HISS + transition-state theory with a kT/h prefactor run on Si dangling bond with three Si back-bonds near the SiO2/Si0.75Ge0.25(001) interface, the Si0.75Ge0.25 strained to Si, 0.8 Å into the Si0.75Ge0.25 from interface 2, total charge 0, reaction: Si• + HCl → Si-Cl + H (remark: one path at one site in one model; the released atom ends up bonded, not free; not checked against measurements) finished: log10 of the zero-point-energy-corrected forward reaction frequency in Hz (s⁻¹) at 125 °C = 7.5, log10 of the zero-point-energy-corrected forward reaction frequency in Hz (s⁻¹) at 400 °C = 9.9, log10 of the backward rate constant in s⁻¹, including ZPE correction, at 125 °C = -3.9, log10 of the backward rate constant in s⁻¹, including ZPE correction, at 400 °C = 3.2